Simulation summary

hybrid DFT (HSE06) predicts that Hf6N5 (C2/m) has a DOS within ~0.4 eV of E_F of 0.291 states/eV per atom. DFT (PBEsol) predicts that a neutral H interstitial in VWIr2 (P4/mmm) (32-atom cell, from the pure elements) has an energy of formation of 0.0 eV.